First-principles data

oxygen vacancy (V_O) in amorphous indium gallium zinc oxide with In:Ga:Zn = 2:3:1, 174-atom supercell, sample 4; r2SCAN + transition-state theory (remark: a learned potential made the glass; not checked against measurements; corrected for the glass's own relaxation); log10 of the effective defect diffusivity in cm²/s at 100 °C, Fermi level at the conduction band minimum, including trapping at charge 0: -18.8; log10 of the effective defect diffusivity in cm²/s at 200 °C, Fermi level at the conduction band minimum, including trapping at charge 0: -14.9; log10 of the effective defect diffusivity in cm²/s at 300 °C, Fermi level at the conduction band minimum, including trapping at charge 0: -12.4; log10 of the effective defect diffusivity in cm²/s at 400 °C, Fermi level at the conduction band minimum, including trapping at charge 0: -10.7